DFT results

| Crystal | Space group | Functional | Result |
|---|---|---|---|
| orthorhombic CrB31N32 | Imm2 | r²SCAN+rVV10 | volume 9.0 Å³/atom |
| orthorhombic Pb3O2Br2 | Pnma | DD-RSH-CAM with spin-orbit coupling | computed band gap 3.82 eV |